Simulation summary

Task: estimate the B2GP-PLYP-D3(BJ)//ωB97X-D3(BJ) result for the gas-phase dissociation CoCp(CO)(NCMe) → CoCp(CO) + MeCN (NCMe: acetonitrile) (remark: not checked against measurements; a ground state's spin is unsure).
Answer: bond dissociation energy (BDE) at 0 K 1.26 eV

Q: What does ωB97M-V//ωB97X-D3(BJ) give for the gas-phase dissociation Co(acac)(C4H6) → Co(C4H6) + acac (acac: acetylacetonato, ligand: butadiene) (remark: not checked against measurements; spin-contaminated; a ground state's spin is unsure)?
A: The bond dissociation energy (BDE) at 0 K is 4.45 eV.

Q: What does r2SCAN-D4//ωB97X-D3(BJ) give for the gas-phase dissociation W(O)Et4 → WEt4 + O (remark: not checked against measurements)?
A: The bond dissociation energy (BDE) at 0 K is 6.58 eV.

Q: What does ωB97M-V//ωB97X-D3(BJ) give for the gas-phase dissociation Zr(NMe2)3(O2CH) → Zr(NMe2)3 + O2CH (remark: not checked against measurements)?
A: The bond dissociation energy (BDE) at 0 K is 5.78 eV.

Task: estimate the PBE0-D3(BJ)//ωB97X-D3(BJ) result for the gas-phase dissociation Hf(NHMe)(NMe2)3 → Hf(NHMe)(NMe2)2 + NMe2 (remark: not checked against measurements).
Answer: bond dissociation energy (BDE) at 0 K 3.90 eV

Task: estimate the CCSD(T)//ωB97X-D3(BJ) result for the gas-phase dissociation AlMe2(StBu) → AlMe2 + StBu (remark: not checked against measurements).
Answer: bond dissociation energy (BDE) at 0 K 4.02 eV

Task: estimate the CCSD(T)//ωB97X-D3(BJ) result for the gas-phase dissociation SiH(NiPr2) → Si(NiPr2) + H (remark: not checked against measurements).
Answer: bond dissociation energy (BDE) at 0 K 3.22 eV

Q: What does PBE0-D3(BJ)//ωB97X-D3(BJ) give for the gas-phase dissociation SbH(tBu)2 → SbH(tBu) + tBu (remark: not checked against measurements)?
A: The bond dissociation energy (BDE) at 0 K is 1.90 eV.

Q: What does B2GP-PLYP-D3(BJ)//ωB97X-D3(BJ) give for the gas-phase dissociation Ti(MeCp)H3 → TiH3 + MeCp (remark: not checked against measurements)?
A: The bond dissociation energy (BDE) at 0 K is 4.17 eV.

Task: estimate the PBE0-D3(BJ)//ωB97X-D3(BJ) result for the gas-phase dissociation Cu(nacnac)(PF3) → Cu(nacnac) + PF3 (nacnac: N,N'-dimethyl-2,4-pentanediiminato) (remark: not checked against measurements).
Answer: bond dissociation energy (BDE) at 0 K 1.32 eV